polar orthorhombic (Pca21) Hf0.5Zr0.5O2 with Sc on 12.5% of the cation sites and W on 6.25% of the cation sites (stress-free, one quasi-random Hf13Zr13Sc4W2O64 cell, uniform polarization reversal with the polar and spacer layers swapping roles) was studied in HSE06 on r²SCAN+rVV10 geometries (remark: not checked against measurements; may be too low, as this method's own top may lie elsewhere; another path to the same state is lower), where its switching barrier equals 14.1 meV per formula unit.
Within PBEsol ΔSCF on r²SCAN+rVV10 geometries, a surface Si atom (bonded to 3 Si, and to C of the adsorbate; 2.0 Å below the adsorbate-free surface's top heavy atom) beside reacted InMe3 (split into C2H6BrIn (with Br from the slab, with no bond to the surface) and CH3 (on Si)) on Si(100)-(2×1), with one Br on each dimer atom (coverage 0.85 per nm²) (remark: its lab check passed, but had no case like this; other products may be lower) is found to have a core-level Si 2p3/2 binding energy (from the vacuum level of the adsorbate-free surface, calibrated to one measured line) of 104.79 eV and a core-level Si 2p3/2 binding-energy shift (relative to the substrate's own line) of 0.04 eV.
Cadmium incorporated on the silicon sublattice (CdSi) in ZrSiO4 (zirconium(IV) silicate) (space group I41/amd, No. 141) was studied in r2SCAN (remark: this charge state isn't settled), where its distance from the Cd atom to its nearest neighbour, O (charge +3) equals 2.05 Å and its displacement of the Cd atom from the lattice site (charge +3) equals 1.78 Å.
Within ωB97M-V/C-PCM//B3LYP-D4, the aqueous oxidation of the Si-H bond of SiH-H on an edge of a ten-atom cage cut from silicon and capped with H, as on a (100) face (a cluster model of silicon) by peracetic acid with HF (3 further explicit waters, etchant at 1 mol/L, its parts already together, one-step oxidation) (remark: this method missed its lab check; the change with temperature is unreliable) is found to have a log10 of the Eyring rate per bond in s⁻¹ (80 °C, 1 mol/L of preassociated etchant) of -9.9.
A Ga atom (bonded to 5 O at 1.86 to 2.03 Å) in amorphous In-Ga-O with In:Ga = 1:2 (quenched, defect-free, sample ID 8) was studied in LAK on r²SCAN geometries (remark: such values missed their lab check; a learned potential made the glass; the sign means little, as η is near 1), where its quadrupole coupling C_Q of ⁷¹Ga equals 13.0 MHz.
A germanium–lithium defect pair (Ge_{Si}–Li_{i}) in alpha-quartz silicon(IV) oxide (charge -1, atom: O with 1 Si at 1.59 Å, 1 Li at 1.92 Å and 1 Ge at 1.94 Å, 1.7 Å from the defect) was studied in r2SCAN, where its Bader charge of O (ground state) equals -1.52 e and its change in the Bader charge of O (from the perfect crystal) equals 0.11 e.
the bimolecular surface reaction of Al(CH3)2 and RhCl(CO)2 adsorbates to Al(CH3)2Cl and Rh(CO)2 adsorbates on the (211) face of rhodium was studied in optB88-vdW//rev-vdW-DF2 (remark: the same calculation in rev-vdW-DF2 missed its lab check; further bonds break past the saddle), where its activation barrier from the separately adsorbed reactants equals 0.16 eV.
Within PBEsol, a single Mn adatom on Ti(0001) under 3% of biaxial tension (remark: not checked against measurements; functionals disagree on its spin) is found to have a barrier for exchange with a surface atom of 0.337 eV.
Within LAK on r²SCAN geometries, an O atom (bonded to 1 In and 2 Ga at 1.83 to 2.11 Å) in amorphous In-Ga oxide (In:Ga = 1:5) (defect-free, quenched sample 5) (remark: such values missed their lab check; a learned potential made the glass) is found to have a quadrupole coupling C_Q of ¹⁷O of 4.59 MHz.
An aluminum–indium defect pair (AlHf–InHf) in m-hafnium(IV) oxide (charge -1, spin 1/2, about C1 symmetry, nucleus: Hf with 7 O at 2.04 to 2.25 Å, 6.69 Å from the atom with the most spin) was studied in DD-PBE0 on HSE06 geometries (remark: this charge is never the stable one), where its net spin on the atom (in its Voronoi cell) equals 0.000 electrons.
the reaction Ni(tmeda)(C2H4)Cl* → Ni(tmeda)Cl* + C2H4* on Ni(111) (tmeda: tetramethylethylenediamine) was studied in RPBE//rev-vdW-DF2 (remark: the path may rise further; only an estimate, as no saddle converged; further bonds break past the saddle; the top lies below the separated reactants or products), where its activation barrier from the adsorbed reactant equals -0.21 eV.
interstitial H near the orthorhombic Hf0.5Zr0.5O2(100)/amorphous Al2O3 interface (depth of 2.1 Å in amorphous Al2O3 from interface 2, 1 O neighbor(s) in charge state +1, 1 Al neighbor(s) in charge state -1) was studied in HSE06 (remark: one site in one model; shallow levels aren't counted), where its stable charge with the Fermi level at the VBM of orthorhombic Hf0.5Zr0.5O2 equals 1 e and its stable charge with the Fermi level at the CBM of orthorhombic Hf0.5Zr0.5O2 equals -1 e.
Within HSE06 on r²SCAN geometries, an O atom (neighbours Ga at 1.86 Å (which has 4 O), Ga at 1.89 Å (4 O), Ga at 1.98 Å (3 O); 3.29 Å from the defect) at an O vacancy (charge 0; the missing O was bonded to 2 In, 1 Ga and 1 Zn; nearest metals In at 1.7 Å, Ga at 1.8 Å, In at 2.7 Å, Zn at 2.7 Å and Ga at 3.6 Å) in amorphous multicomponent oxide with In, Ga and Zn cations in a mole ratio of 3:1:2 (remark: such values missed their lab check; a learned potential made the glass) is found to have a quadrupole coupling C_Q of ¹⁷O of 4.93 MHz and a field-gradient asymmetry η of 0.48.
Within r2SCAN, an O atom (bonded to 3 In; 2.85 Å from the defect) at interstitial H (charge -1; as a hydroxyl; nearest metals In at 2.5 Å, In at 2.6 Å, In at 2.6 Å, In at 2.7 Å and In at 3.0 Å) in In2O3 in the amorphous state (remark: not checked against measurements; a learned potential made the glass; it may ionize in a larger cell; metals trap two of the electrons, and in HSE06 such forms are almost never as stable as charge +1; includes a lasting rearrangement of the glass; without the cell's charged background, about 0.2 eV higher per unit of positive charge; with the core hole its sign may differ) is found to have an initial-state O 1s binding-energy shift (relative to its element's mean in the defect-free film) of 0.06 eV and an initial-state O 1s binding-energy shift (relative to the same atom without the defect) of -0.07 eV.
Within transition-state theory with Eckart tunneling on ωB97M-V//ωB97X-D3(BJ), O + Al(CH3)3 → OH + Al(CH2)(CH3)2 (abstraction, gas phase) (remark: in ωB97M-V at 300 °C it's limited by collisions, so only an upper bound; overstated, as the saddle lies below the reactants; the pair may be trapped as a complex) is found to have a log10 of the rate constant in cm³ molecule⁻¹ s⁻¹ (100 °C, high-pressure limit) of -9.2, a log10 of the rate constant in cm³ molecule⁻¹ s⁻¹ (200 °C, high-pressure limit) of -9.2, a log10 of the rate constant in cm³ molecule⁻¹ s⁻¹ (300 °C, high-pressure limit) of -9.1 and a log10 of the rate constant in cm³ molecule⁻¹ s⁻¹ (400 °C, high-pressure limit) of -9.1.
Within rev-vdW-DF2, subsurface Si interstitial in N-terminated ε-TaN(10-11) (Si in its lowest-energy position at 2.15–4.3 Å depth, 1.2 atoms nm⁻²) (remark: a host atom moved far off its site; metastable, as a structure with a displaced host atom lies over 1 eV lower) is found to have a largest displacement of a host atom of 1.37 Å and a strain energy of the host lattice of 6.66 eV.
Within r²SCAN with semicore states, an O atom (bonded to 3 Ga and 1 Zn at 1.81 to 2.31 Å) in amorphous Ga-Zn-O with Ga:Zn = 5:1 (quenched, defect-free, sample ID 4) (remark: such values missed their lab check; a learned potential made the glass) is found to have a quadrupole coupling C_Q of ¹⁷O of -3.60 MHz.
C2H6 adsorbed on fluorinated bixbyite Y2O3(111), with 3.1 bridging F per nm² (coverage 0.52 per nm², intact) was studied in r²SCAN+rVV10, where its shortest bond from adsorbate C to surface Y equals 3.13 Å, its largest change in C-H bond length on adsorption equals 0.006 Å and its largest change in C-C bond length on adsorption equals 0.000 Å.
Within HSE06, a beryllium–vacancy defect pair (BeAl–VAl) in wurtzite aluminium nitride (space group P63mc, No. 186) (charge -1, spin 3/2, about Cs symmetry, nucleus: Be with 4 N at 1.76 to 1.83 Å, part of the defect, 1.76 Å from the atom with the most spin) (remark: a state with opposed spins is lower; the ground state is unsure) is found to have a principal ⁹Be hyperfine value (smallest in size) of 0.71 MHz, a principal ⁹Be hyperfine value (middle in size) of 1.52 MHz and a principal ⁹Be hyperfine value (largest in size) of 1.97 MHz.
Within harmonic transition-state theory on RPBE//rev-vdW-DF2, the surface step Ir(chd)* → Ir(cyclo[CH2CHCHCHCHCH])* + H* on the Ir(100) surface (chd: 1,3-cyclohexadiene) is found to have a log10 of the forward rate constant in s⁻¹ (200 °C) of 1.8, a log10 of the forward rate constant in s⁻¹ (300 °C) of 3.5, a log10 of the forward rate constant in s⁻¹ (400 °C) of 4.7 and a log10 of the backward rate constant in s⁻¹ (300 °C, per site at unit coverages) of 0.5.
Within r²SCAN+rVV10, the band of the Zr-F stretch of F bonded to two Zr (mixed with the antisymmetric Zr-F stretch of F bonded to three Zr; the lower in wavenumber of 2 such; 3 modes per cell) on fluorinated monoclinic ZrO2(-111), with 18.0 F per nm² (1.3 nm² cell) (remark: less sure, as it couples to atoms that were held) is found to have a share of the named motion in the band of 54 %.
Au on Ge's site in rutile GeO2 (space group P42/mnm) (charge 0, spin 1/2, about C2h symmetry, nucleus: Ge with 6 O at 1.86 to 1.91 Å, 3.47 Å from the atom with the most spin, mean of 4 alike) was studied in r²SCAN on HSE06 geometries, where its quadrupole coupling eQVzz/h of ⁷³Ge equals 18.4 MHz and its net spin on the atom (in its Voronoi cell) equals 0.001 electrons.
The bound P–vacancy pair, with the vacancy on the Ti site, in TiAlN2 (space group I41/amd, No. 141) (P coordinated to 3 N, one Al atom shifted from its own site onto the Ti sublattice, vacancy formation energy included, P referenced to P2 gas and removed Ti to elemental Ti) was studied in RPBE on rescaled r²SCAN geometries (remark: not checked against measurements), where its solution energy (without zero-point energy) equals 4.99 eV and its solution energy (with zero-point energy from r2SCAN) equals 5.04 eV.
Within DD-PBE0 on HSE06 geometries, an iron–zinc defect pair (FeGa–ZnGa) in wurtzite gallium mononitride (charge -1, spin 5/2, about Cs symmetry, nucleus: Fe with 4 N at 1.92 to 1.98 Å, part of the defect and with the most spin) (remark: transition-metal guests' couplings missed their lab check; the orbital term is left out, and may be large) is found to have an isotropic ⁵⁷Fe hyperfine coupling a of -14.4 MHz and an axial ⁵⁷Fe hyperfine coupling b (A∥ = a + 2b) of -0.13 MHz.